Compound	Space group	Case	Functional	Theoretical energy band gap [eV]
CaAg6Ge2	P4/mmm	biaxially strained by -2% in the (001) plane	HSE06 hybrid DFT	0.00
Cs3YF6	Fm-3m	-	HSE06 hybrid DFT	7.84
IrMgIn3	Pm-3m	-	OFR2	0.00
W2N3Br3	Pm	-	HSE06 hybrid DFT	0.00
In3BNAs3	Cm	-	r2SCAN meta-GGA	0.00
Pb5SnS3Te3	P3m1	under uniaxial strain of +2.4% in the [0001] direction, other dimensions fixed	HSE06 hybrid DFT	0.79
Cs2CdSnTeSe3	Cm	on the lattice of Cs2ZnSnTeSe3	HSE06 hybrid DFT	2.59
PbAl2ZrO6	P4/mmm	-	DFT (PBEsol)	1.84